First-principles data

With LAK on r2SCAN geometries, we obtain for an O atom (bonded to 1 In, 1 Ga and 2 Zn; to 1 Ga and 2 Zn without the defect; 3.53 Å from the defect) at an O vacancy (charge 0; the missing O was bonded to 1 In, 2 Ga and 1 Zn; nearest metals Ga at 1.7 Å, Zn at 1.8 Å, In at 2.4 Å, Ga at 2.5 Å and Ga at 3.4 Å) in low-density a-InGaZnO4 (ρ = 5.53 g/cm³) (remark: such values missed their lab check; a learned potential made the glass; the sign means little, as η is near 1) an oxygen-17 quadrupolar coupling C_Q of -2.91 MHz.